compound; space group; system; method; remark; A_iso(²⁹Si) [MHz]; axial component b of the ²⁹Si hyperfine tensor (A∥ = a + 2b) [MHz]
Si; -; C at an interstitial site complexed with a substitutional Sb dopant (Cᵢ–Sb_Si), charge +2, spin 1/2, about Cs symmetry, nucleus: Si with 4 Si at 2.33 to 2.36 Å, 3.36 Å from the atom with the most spin, mean of 2 alike; HSE06 hybrid DFT; the isotropic part lacks core polarization; -20.3; -5.20
low quartz (SiO₂); -; interstitial O (Oᵢ), charge +1, spin 1/2, about C1 symmetry, nucleus: Si with 4 O at 1.60 to 1.64 Å, 3.92 Å from the atom with the most spin; HSE06 hybrid DFT; the isotropic part lacks core polarization; 0.55; -0.28
β-SiC; -; N at an interstitial site (Nᵢ), 3C polytype, charge +2, spin 1/2, about C2v symmetry, nucleus: Si with 4 C at 1.86 to 1.89 Å, 5.3 Å from the atom with the most spin, mean of 4 alike; r²SCAN on HSE06 geometries; the isotropic part lacks core polarization; -6.42; -1.12
beta-Si₃N₄; P6₃/m; H at an interstitial site complexed with a Mg atom occupying a Si lattice site (Hᵢ–Mg_Si), charge 0, spin 1/2, about Cs symmetry, nucleus: Si with 4 N at 1.71 to 1.73 Å, 1.73 Å from the atom with the most spin; DD-PBE0 on HSE06 geometries; the isotropic part lacks core polarization; 26.1; 0.40
sinoite (Si₂N₂O); -; silicon–oxygen divacancy (v_Si–v_O), charge 0, spin 1, about C1 symmetry, nucleus: Si with 1 O at 1.63 Å and 3 N at 1.69 to 1.74 Å, 1.69 Å from the atom with the most spin, the higher in isotropic coupling's size of 2 such; DD-PBE0 on HSE06 geometries; "the ground state is unsure; the isotropic part lacks core polarization"; 16.4; -1.06